Formula, Space group, Case, Theory, Result
CuAgBi, P63mc, on the lattice of CuInBi, r2SCAN, density of states within about 0.2 eV of the Fermi level 0.406 states/eV per atom
SrCuSn, P63/mmc, on the lattice of SrCuGe, r2SCAN, "density of states within about 0.2 eV of the Fermi level 0.594 states/eV per atom; Drude plasma energy (mean over directions) 5.070 eV; Drude plasma energy (in the basal plane) 6.151 eV; Drude plasma energy (along c) 1.198 eV; resistivity times mean free path, ρλ (mean over directions) 15.65 10⁻¹⁶ Ω m²; resistivity times mean free path, ρλ (in the basal plane) 10.99 10⁻¹⁶ Ω m²"
ordered Ba0.5Ca0.5Sr2InO, I4/mmm, -, PBEsol, density of states within about 0.2 eV of the Fermi level 0.805 states/eV per atom
ordered Sc2In0.5Al0.5, P-6m2, -, HSE06, density of states within about 0.2 eV of the Fermi level 0.967 states/eV per atom; shear modulus (Hill average) 42.25 GPa; Young's modulus (Hill average) 106.3 GPa; elastic constant C11 128.2 GPa; elastic constant C12 70.92 GPa; elastic constant C13 28.80 GPa
Ti5VC3, P31m, -, TPSS, density of states within about 0.2 eV of the Fermi level 1.041 states/eV per atom
Nb2Pd, Fmmm, -0.5% biaxial strain in the (100) plane, r2SCAN+rVV10, "density of states within about 0.2 eV of the Fermi level 0.664 states/eV per atom; mean Fermi velocity 5.317 10⁵ m/s; energy relative to the unstrained cell 0.435 meV/atom; mean in-plane stress, positive in tension -0.834 GPa"
Pt8Sn, I4/mmm, -, LDA, density of states within about 0.2 eV of the Fermi level 1.024 states/eV per atom
Ba2Mn2FeCoP4, C222, at 3 GPa, r2SCAN+SOC, density of states within about 0.2 eV of the Fermi level 0.654 states/eV per atom
BaIr2Ru, R3m, -, r2SCAN+rVV10, density of states within about 0.2 eV of the Fermi level 1.174 states/eV per atom; mean Fermi velocity 2.678 10⁵ m/s
Nb3SeS5, R3, -, HSE06+D3(BJ), density of states within about 0.2 eV of the Fermi level 0.423 states/eV per atom
CoNi2Ga3, P4/mmm, at 6 GPa, LDA, density of states within about 0.2 eV of the Fermi level 0.534 states/eV per atom
ScGe, Cmcm, -, HSE06, density of states within about 0.2 eV of the Fermi level 0.385 states/eV per atom; mean Fermi velocity 5.903 10⁵ m/s
CaF2-type FeSi2, -, +1.2% biaxial strain in the (001) plane, r2SCAN, "density of states within about 0.2 eV of the Fermi level 0.839 states/eV per atom; mean Fermi velocity 4.248 10⁵ m/s; energy relative to the unstrained cell 1.108 meV/atom; mean in-plane stress, positive in tension 1.523 GPa"
LuCu4In, F-43m, "+3.6% biaxial strain in the (001) plane, other dimensions held", r2SCAN+SOC, "density of states within about 0.2 eV of the Fermi level 0.116 states/eV per atom; energy relative to the unstrained cell 30.26 meV/atom; mean in-plane stress, positive in tension 8.200 GPa"
WFe3Si2, P4/mmm, -0.75% uniaxial strain along [100], LDA (VWN), density of states within about 0.2 eV of the Fermi level 0.558 states/eV per atom
Mg2Rh, I4/mcm, -, PBEsol, density of states within about 0.2 eV of the Fermi level 0.363 states/eV per atom; shear modulus (Hill average) 34.22 GPa; Young's modulus (Hill average) 87.72 GPa; elastic constant C11 97.37 GPa; elastic constant C12 59.79 GPa; elastic constant C13 38.89 GPa